First-principles data

At the r2SCAN meta-GGA level, neutral antisite ruthenium on the scandium sublattice (Ru_{Sc}) (site 3 of 3) in Sc₅TiRu₆ in Cmmm (36-atom cell, chemical potentials of the pure elements) shows a formation energy E_f of 1.4 eV.
According to r2SCAN+D3(BJ), substitutional arsenic on the selenium site (As_{Se}) in NbSeI₃ in C2/c (sublattice concentration 1/8) has a unit-cell edge length a of 7.195 angstrom, a b-axis lattice constant of 14.00 angstrom, a cell parameter along the c axis of 13.76 angstrom, an avg. dopant–NN distance (3 neighbors) of 2.533 angstrom and a volumetric strain based on volume per atom of 0.600 %.
According to rev-vdW-DF2, TaCr2S6 in P-31m has an atomic volume of 18 Å^3/atom.
According to r2SCAN meta-GGA, Sc substituting for Ca (site 1 of 2) in Ca2CrN3 in P-1 (1 in 12) has a unit-cell edge length a of 5.452 angstrom, a b-axis lattice constant of 5.697 angstrom, a cell parameter along the c axis of 6.272 angstrom, an avg. dopant–NN distance (6 neighbors) of 2.356 angstrom and a volumetric strain based on volume per atom of -2.014 %.
According to r2SCAN meta-GGA, substitutional nickel on the gold site (Ni_{Au}) in Au₂Cu in I4/mmm (sublattice concentration 1/18) has an energy of substitution of 0.4 eV.
According to HSE06 hybrid DFT, a neutral vacant calcium site (Va_{Ca}) in CaLa₃Se₄ in Pm-3m (32-atom cell, chemical potentials of the pure elements) (remark: doubtful: it includes the strain energy of another functional's geometry) has a formation energy E_f of 1.1 eV.
At the DFT (PBEsol) level, the (001) surface of KAl2NbO6 in C2/c (8.5 Å film) shows an ionisation energy of 6.0 eV.
At the DFT (PBEsol) level, a neutral vacant yttrium site (Va_{Y}) (site 1 of 2) in sodium yttrium oxide in C2/c (32-atom cell, chemical potentials of the pure elements) shows a formation energy E_f of 13.0 eV.
At the DFT (PBEsol) level, a (010)-oriented PdCo₃SiGe₃ surface in Cm (film thickness 3.6 Å) (remark: doubtful: this method may have relaxed the cell to another structure than the given one) shows a surface energy per unit area of 1.5 J/m^2.
At the HSE06 hybrid DFT level, a (010)-oriented Rb₂CdZn₂S₄ surface in C2/m (film thickness 3.9 Å) shows a calculated minimum direct band gap of 3.624 eV.
At the TM level, a neutral vacant zinc site (Va_{Zn}) (next to 8 Sc and 6 Zn) in Sc₄Zn₃Si in R-3m (32-atom cell, chemical potentials of the pure elements) (remark: doubtful: it includes the strain energy of another functional's geometry) shows a formation energy E_f of 2.2 eV.
According to rev-vdW-DF2, substitutional manganese on the silicon site (Mn_{Si}) in 1T-silicon ditelluride (sublattice concentration 1/9) has a spin polarisation near the Fermi level of -4.79 % and a highest spin moment of any atom of 2.784 μ_B.
According to DFT (PBEsol), Ta₂NbWC₄ in P4mm has a c33 of 788.0 GPa, a c44 of 164.1 GPa, a ν_VRH of 0.244, an isotropic aggregate VP of 6.938 km/s, a polycrystalline transverse sound velocity of 4.039 km/s and a θD from elastic constants of 604.0 K.
According to HSE06 hybrid DFT, a (10-10)-oriented FrRb₂Br₃ surface in P-3m1 (film thickness 12.8 Å) has an EA of 1.7 eV.
According to HSE06 hybrid DFT, the (11-20) surface of SnGe3S2Se2 in R3m (7.8 Å film) has a calculated bandgap energy of 1.3 eV.
According to DD-RSH-CAM, substitutional nitrogen on the sulfur site (N_{S}) (site 1 of 5) in Sn₃PtS₅Se₃ in Pm (sublattice concentration 1/10) has a calculated widest band gap in the vicinity of the Fermi level of 1.386 eV, a calculated electronic gap between occupied and empty levels of 1.386 eV, a cell spin magnetic moment of 1 μ_B and a highest spin moment of any atom of 0.825 μ_B.
According to r2SCAN meta-GGA, a (110) film of ZrTiPd2 (about 13 Å thick (on the ordered crystal's own axes), with Ni for the outermost Pd) has a near-Fermi-level density of states (DOS, window half-width ≈ 0.2 eV) of 0.873 states/eV per atom.
According to r2SCAN+rVV10, InSeO₃F in P2₁/m has a formation energy of -1.6 eV atom⁻¹.
At the DFT (PBEsol) level, Mo2Sb3 in C2/m shows a near-Fermi-level density of states (DOS, window half-width ≈ 0.2 eV) of 0.442 states/eV per atom.
At the PBEsol+SOC level, Mn2Ni4Au2N in I4/mmm (remark: not the ground state) shows a near-Fermi-level density of states (DOS, window half-width ≈ 0.4 eV) of 0.673 states/eV per atom, a highest spin moment of any atom of 3.293 μ_B and a highest atom-resolved orbital moment mL in absolute value of 0.037 μ_B.
At the HSE06 hybrid DFT level, substitutional tungsten on the tantalum site (W_{Ta}) in TaNb₅As₂P₄ in P1 (sublattice concentration 1/4) (remark: doubtful: the cell isn't fully relaxed) shows a calculated electronic gap between occupied and empty levels of 0.000 eV.
According to SOGGA11, a neutral vacant mercury site (Va_{Hg}) (site 3 of 3) in Cd₃Hg₃SeTe₅ in Pmm2 (24-atom cell, chemical potentials of the pure elements) (remark: doubtful: it includes the strain energy of another functional's geometry) has a formation energy E_f of 2.3 eV.
According to HSE06 hybrid DFT, substitutional tin on the palladium site (Sn_{Pd}) in delta-Pd₂Al₃ in P-3m1 (sublattice concentration 1/18) has a near-Fermi-level density of states (DOS, window half-width ≈ 0.4 eV) of 0.178 states/eV per atom.
At the r2SCAN meta-GGA level, a (001)-oriented AgAuCuSn surface in P2₁/m (film thickness 10.4 Å) shows a work function of 4.6 eV.